Computed values

compound & space group & theory & result \\
\hline
Ga4PdPt & P4/mmm, No. 123 & r2SCAN & nearest-neighbour Pd–Ga distance 2.56 angstrom; nearest-neighbour Pt–Ga distance 2.57 angstrom \\
Br8Ce2Li & C2/m, No. 12 & r2SCAN+rVV10 & nearest-neighbour Li–Br distance 2.69 angstrom; nearest-neighbour Ce–Br distance 2.86 angstrom \\
AlSn2Ti8 & C2/m, No. 12 & r2SCAN & Ti–Ti nearest-neighbor distance 2.76 angstrom; nearest-neighbour Ti–Sn distance 2.83 angstrom; nearest-neighbour Ti–Al distance 2.85 angstrom \\
MnPd2Pt5 & I4/mmm & r2SCAN & nearest-neighbour Mn–Pt distance 2.75 angstrom; Pt–Pt nearest-neighbor distance 2.75 angstrom; Pd–Pd nearest-neighbor distance 2.76 angstrom \\